Simulation summary

According to r2SCAN ΔSCF on r2SCAN+rVV10 geometries, a surface W atom (bonded to 10 W, and to N of the adsorbate; 0.2 Å above the adsorbate-free surface's top heavy atom; one of 3 alike) beside intact adsorbed Ti(NMe2)4 on bare W(110) slab (coverage = 0.88/nm2) (remark: its lab check passed, but had no case like this; at best metastable, as a reacted form is lower) has a binding energy of the W 4f7/2 photoemission line (zero at the Fermi level, calibrated using one measured line) of 31.29 eV, a XPS chemical shift of W 4f7/2 from the substrate component of -0.10 eV, a W 4f7/2 BE shift from the substrate line (initial-state part only) of -0.02 eV and a final-state contribution to the W 4f7/2 core-level shift relative to the substrate peak of -0.08 eV.